DFT results

DyCoAl2 intermetallic in Cmcm by PBEsol => calculated density 6.768 g/cm^3, average distance from each atom to its closest neighbor 2.508 Å, lattice parameter a 4.032 Å, length of lattice vector b 9.514 Å, c 7.046 Å, mean distance d_avg of the 9 nearest atoms from the Co site 2.603 Å
zirconium nickel arsenide ZrNiAs in Cmcm by r2SCAN+D3(BJ) => DOS near EF (about ±0.2 eV) 0.720 states/eV per atom
TaW2S2Se4 in P3m1, at 2 GPa by r2SCAN+D3(BJ) => lattice parameter a 3.285 Å, c 19.11 Å, calculated density 8.634 g/cm^3, average distance from each atom to its closest neighbor 2.498 Å, minimum first-shell distance around S 2.452 Å, distance from S to its farthest first-shell neighbor 2.456 Å
YFeGa intermetallic in P4/nmm, +2% biaxial strain in the (110) plane by PBEsol (remark: doubtful: two programs disagree under PBEsol) => optical constant k at λ = 589 nm 2.698